DFT results

formula & symmetry & system & method & formation energy with Fermi level in mid gap [eV] \\
\hline
marcasite-type FeSe2 & Pnnm & F on Se's site, in the growth that favours it most & r2SCAN with HSE06 band edges & 2.33 \\